Li22Cu4O13 (space group I4/m) by r2SCAN meta-GGA -> heat of formation -1.67 eV per atom
HfTa4C4As (space group P6_3/mmc) by r2SCAN meta-GGA -> heat of formation -0.77 eV per atom
CuFeNbO6 (space group Pmmm) by r²SCAN+U -> heat of formation -1.63 eV per atom
Nb2VS9 (space group P2_1/m) by r²SCAN+D4 -> heat of formation -0.90 eV per atom
BaSc2(SeO3)4 (space group P-1) by r²SCAN+rVV10 -> heat of formation -2.04 eV per atom
YCu2O4 (space group C2/c) by r²SCAN+U -> heat of formation -1.93 eV per atom
La5Al12 (space group Immm) by r2SCAN meta-GGA -> heat of formation -0.50 eV per atom
NiCr2GeO6 (space group R3) by r²SCAN+U -> heat of formation -2.01 eV per atom